DFT results

Rb3ScCr2Se6 (C2/m) by r²SCAN+rVV10 -> μ_0M_s 0.23 T
GaCu<sub>3</sub>Ca<sub>3</sub> (C2/m) by r2SCAN -> principal component of the electric field gradient at the gallium site 4.56 ×10²¹ V/m², (V<sub>xx</sub> − V<sub>yy</sub>)/V<sub>zz</sub> at the Ga site 0.03, magnitude of the Ga quadrupole coupling constant 18.8 MHz, maximum gallium nuclear quadrupole resonance (NQR) frequency 9.42 MHz
IrBa<sub>3</sub>TlO<sub>6</sub> (R-3c) by r2SCAN -> mean Tl Bader volume 19.9 Å³, mean Ba Bader volume 23.0 Å³, mean Ir Bader volume 12.6 Å³, mean O Bader volume 13.2 Å³
Nb<sub>2</sub>CuLaO<sub>7</sub>Br (P4/mmm) by r²SCAN+U -> largest sphere-integrated spin magnetisation 0.63 μ_B [lab value: Nb2CuLaO7Br (phase not stated): ordered moment = 0.6 μB (for Cu, neutron diffraction)]
MnSrO<sub>2</sub>I (Cmcm) by HSE06 -> calculated E<sub>gap</sub> 3.58 eV
InAgSeS (I2<sub>1</sub>2<sub>1</sub>2<sub>1</sub>) by r²SCAN+rVV10 shifted to the HSE06 gap -> zero-frequency electronic refractive index 2.61, high-frequency dielectric constant ε<sub>∞</sub> 6.82, real part of the complex refractive index at 589 nm 2.79, static electronic birefringence 0.018, refractive-index anisotropy at 589 nm 0.142, energy at which direct absorption first reaches 1 per micrometre 1.33 eV
InPd<sub>7</sub>Te<sub>2</sub> (I4/mmm) by r2SCAN -> Im ε<sub>inter</sub> at ħω = 3 eV 8.5, Im ε<sub>inter</sub> at ħω = 5 eV 5.4
CrCmTeO6 (P-31c) by r²SCAN+U shifted to the HSE06 gap -> zero-frequency electronic refractive index 1.98, high-frequency dielectric constant ε<sub>∞</sub> 3.90, real part of the complex refractive index at 589 nm 2.01, static electronic birefringence 0.058, refractive-index anisotropy at 589 nm 0.063, Abbe number (ν<sub>d</sub>) 38